Simulation summary

| crystal | space group | system | theory | result |
|---|---|---|---|---|
| orthorhombic TaW₃S₈ (tantalum tungsten sulfide) | Pmm2, No. 25 | - | GFN1-xTB (tight binding) | lowest zone-centre optic mode frequency (negative when imaginary) 20.93 cm^-1 |
| hexagonal NbPI | P-6m2, No. 187 | lattice parameters set to NbPBr values | PBE+D3(BJ) | lowest zone-centre optic mode frequency (negative when imaginary) 47.90 cm^-1 |
| Ga4PAs2Sb | Cm | - | PET-MAD-S 1.6+D3(BJ) (machine-learned potential) | lowest zone-centre optic mode frequency (negative when imaginary) 57.62 cm^-1 |
| CdHgS2 | P-4m2 | +2% uniaxial strain along [110], other dimensions held | Stillinger-Weber (force field) | lowest zone-centre optic mode frequency (negative when imaginary) 101.5 cm^-1 |
| AsTe | Fm-3m | +0.5% biaxial strain in the (001) plane | rev-vdW-DF2 | lowest zone-centre optic mode frequency (negative when imaginary) 129.4 cm^-1 |
| trigonal ordered In₀.₂₅Ga₀.₇₅S | P3m1, No. 156 | - | SevenNet-l3i5+D3(BJ) (machine-learned potential) | lowest zone-centre optic mode frequency (negative when imaginary) 14.72 cm^-1 |
| rhombohedral AlCu intermetallic | R-3m, No. 166 | - | EAM (force field) | lowest zone-centre optic mode frequency (negative when imaginary) 157.9 cm^-1 |
| cubic BAs | - | ε_biax = +1% in the (001) plane, all other strains zero | GGA-PBE | lowest zone-centre optic mode frequency (negative when imaginary) 664.9 cm^-1; ε_∞ (isotropic average) 9.961 |
| rhombohedral BaSrZr₂O₆ (barium strontium zirconium oxide) | R3m, No. 160 | - | GGA-PBEsol | lowest zone-centre optic mode frequency (negative when imaginary) -142.4 cm^-1 |
| tetragonal Ti₂Cd intermetallic | I4/mmm, No. 139 | lattice parameters set to Hf₂Cd values | GGA-PBE | lowest zone-centre optic mode frequency (negative when imaginary) 70.32 cm^-1 |
| rock-salt KF | - | (001) in-plane biaxial strain of +1.6% | MACE-MPA-0 (machine-learned potential) | lowest zone-centre optic mode frequency (negative when imaginary) 144.3 cm^-1 |
| cubic Sr₂TiSnO₆ (strontium titanium tin oxide) | Fm-3m, No. 225 | lattice parameters set to Sr₂ZrSnO₆ values | GGA-PBEsol | lowest zone-centre optic mode frequency (negative when imaginary) -106.9 cm^-1 |